Simulation summary

ωB97X-D3(BJ) run on the product complex of the gas-phase ligand exchange BH(CH3)2 + AlH3 → BH2CH3 + AlH2(CH3), singlet finished: distance between the B and C atoms whose bond is broken in the reaction = 3.54 Å, Mayer bond order of the B–C bond broken in the reaction = 0.00, distance between the Al and H atoms whose bond is broken in the reaction = 2.91 Å, Mayer bond order of the Al–H bond broken in the reaction = 0.00, boron–hydrogen distance for the bond that the reaction forms = 1.20 Å, Mayer bond order of the new B–H bond made by the reaction = 0.99
hybrid DFT (HSE06) run on monoclinic zirconia, substitutional Te on the O site, charge -1, spin 1/2, on the O site with 3 Zr at a mean 2.09 Å, about C1 symmetry, nucleus: Te with 4 Zr at 2.60 to 2.93 Å and 5 O at 2.71 to 2.99 Å, part of the defect, 2.6 Å from the atom with the most spin (remark: the isotropic part lacks core polarization; in a test radical the isotropic part was over 25% off the all-electron value) finished: tellurium-125 principal hyperfine constant smallest in magnitude = 77.1 MHz, ¹²⁵Te hyperfine coupling, principal component of middle absolute value = 80.0 MHz, ¹²⁵Te hyperfine tensor eigenvalue largest in magnitude = 92.6 MHz
DFT (r2SCAN) run on zinc-blende InP (F-43m), O on P's site next to Si on In's site, charge +2, Cs symmetry, further mode above the host's phonon bands: the 2nd highest of 2 calculated, largest on a P with 4 In as neighbours (remark: the defect has a further local mode, which wasn't calculated) finished: harmonic vibrational frequency = 353 cm-1
binary-encounter-Bethe (BEB) theory on G0W0 levels//ωB97X-D3(BJ) run on gaseous nBuNH2, name: butylamine (remark: not checked against measurements) finished: electron-impact ionisation rate coefficient for Maxwellian electrons at kT = 2 eV = 2.6e-16 m³/s, electron-impact ionisation rate coefficient for Maxwellian electrons at kT = 3 eV = 2.4e-15 m³/s, electron-impact ionisation rate coefficient for Maxwellian electrons at kT = 5 eV = 1.7e-14 m³/s, electron-impact ionisation rate coefficient for Maxwellian electrons at kT = 10 eV = 9.5e-14 m³/s
r2SCAN+rVV10 run on pristine monoclinic HfO2(-111), surface O atom (bonded to 2 Hf, and to Si of the adsorbate; level with the adsorbate-free surface's top heavy atom) beside intact adsorbed trisilylamine, adsorbed at a surface density of 0.76 × 10¹⁴ per cm² (remark: at best metastable, as a reacted form is lower) finished: smallest bond length d(O–Hf) = 2.09 Å, d_max(O–Hf) = 2.19 Å, O–Si bond length to the adsorbate = 1.67 Å
transition-state theory with Eckart tunneling on r2SCAN-D4//ωB97X-D3(BJ) run on gas-phase H2O activation by CuI through oxidative addition to yield CuH(OH)I (remark: the same calculation in ωB97M-V missed its lab check on rates; part of the path wasn't followed, so the barrier may be higher; needs a change of spin, so may be far slower; may be far slower at low pressure; a path in another spin may be far faster) finished: log10 k (k in cm³ molecule⁻¹ s⁻¹, 100 °C, triplet path, high-pressure limit) = -41.3, log10 k (k in cm³ molecule⁻¹ s⁻¹, 200 °C, triplet path, high-pressure limit) = -35.0, log10 k (k in cm³ molecule⁻¹ s⁻¹, 300 °C, triplet path, high-pressure limit) = -30.9, log10 k (k in cm³ molecule⁻¹ s⁻¹, 400 °C, triplet path, high-pressure limit) = -27.9
RPBE//rev-vdW-DF2 run on reaction Mo((CH3)3CN)2(N(CH3)2)2* → Mo((CH3)3CN)2(CH3NCH2)(N(CH3)2)* + H* on Mo(321) precovered with 7.8 H per nm², lateral cell area: 1.67 nm² (remark: the reactant is unbound in this method, so this means little) finished: activation energy from the adsorbed reactant = 0.86 eV
RPBE on r2SCAN geometries run on NbSi2 (niobium disilicide) (P6222, #180), substitutional Na on the Nb site (remark: not checked against measurements) finished: dissolution energy of Na with elemental bulk Na and Nb as reference states = 4.14 eV